Formula & System & Functional & Remark & Result \\
\hline
Si solute at the Σ5 (310)[001] STGB in bcc W & interstitial site, solute coverage 3.15 atoms/nm² & r2SCAN + Landauer transport & this method missed its lab check on pure metals' clean boundaries; the solute changed the boundary's structure; the functionals differ widely on the added resistance; may not be converged & specific resistance added to the clean boundary's -0.1 fΩ m²; specific resistance 1.03 fΩ m²; mean electron reflection probability 47.4 %; Landauer conductance per area 0.4580 ×10¹⁵ S/m² \\
fcc-Ir bicrystal with interstitial O at the asymmetric Σ27 (1 $\bar{4}$ 1)/($\bar{1}$1 $\bar{4}$ 5) interface, 35.4° misorientation & site no. 16 of 123 in order of increasing energy from a machine-learning potential, 1.06 solutes per nm² & PBEsol with spin–orbit coupling + Landauer transport & the same calculation in r2SCAN missed its lab check on pure metals' clean boundaries; the solute changed the boundary's structure & specific resistance added to the clean boundary's -0.006 fΩ m²; specific resistance 0.643 fΩ m²; mean electron reflection probability (incident from the (1 -4 1) grain) 55.5 %; mean electron reflection probability (incident from the (-11 -4 5) grain) 55.2 %; Landauer conductance per area 0.8619 ×10¹⁵ S/m² \\
Ag-decorated (11$\bar{2}$4)[1$\bar{1}$00] symmetric tilt grain boundary in hcp Ru & on Ru sites, solute coverage 3.1 atoms/nm² & LAK + Landauer transport & the same calculation in r2SCAN missed its lab check on pure metals' clean boundaries; may not be converged & specific resistance added to the clean boundary's -0.056 fΩ m²; specific resistance 0.693 fΩ m²; mean electron reflection probability 55.0 %; Landauer conductance per area 0.7946 ×10¹⁵ S/m² \\
Cu in fcc Al (at the Σ3 (112)[1$\bar{1}$0] STGB) & on Al sites, solute coverage 5.12 atoms/nm² & r2SCAN + Landauer transport & this method missed its lab check on pure metals' clean boundaries; may not be converged & specific resistance added to the clean boundary's 0.073 fΩ m²; specific resistance 0.411 fΩ m²; mean electron reflection probability 36.8 %; Landauer conductance per area 0.8941 ×10¹⁵ S/m² \\
F solute at the Σ13(431)[$\bar{1}$11] symmetric tilt grain boundary of fcc Cu & on Cu sites, solute coverage 1.02 atoms/nm² & r2SCAN + Landauer transport & this method missed its lab check on pure metals' clean boundaries; may not be converged & specific resistance added to the clean boundary's 0.090 fΩ m²; specific resistance 0.232 fΩ m²; mean electron reflection probability 21.1 %; Landauer conductance per area 0.9125 ×10¹⁵ S/m² \\
fcc Rh Σ3(111)[1$\bar{1}$0] symmetric tilt GB (coherent twin) with Ni solute & on Rh sites, solute coverage 5.33 atoms/nm² & PBEsol + Landauer transport & the same calculation in r2SCAN missed its lab check on pure metals' clean boundaries; what a magnetic solute adds depends strongly on the functional; the functionals differ on the solute's moment; may not be converged; its magnetic state is unsure & specific resistance added to the clean boundary's 0.109 fΩ m²; specific resistance 0.187 fΩ m²; mean electron reflection probability 29.2 %; Landauer conductance per area 1.560 ×10¹⁵ S/m² \\
scandium at a Σ13 (431)[$\bar{1}$11] symmetrical tilt grain boundary in body-centered cubic molybdenum & on Mo sites, solute coverage 0.99 atoms/nm² & PBEsol + Landauer transport & the same calculation in r2SCAN missed its lab check on pure metals' clean boundaries; may not be converged & specific resistance added to the clean boundary's 0.023 fΩ m²; specific resistance 0.794 fΩ m²; mean electron reflection probability 49.4 %; Landauer conductance per area 0.6216 ×10¹⁵ S/m² \\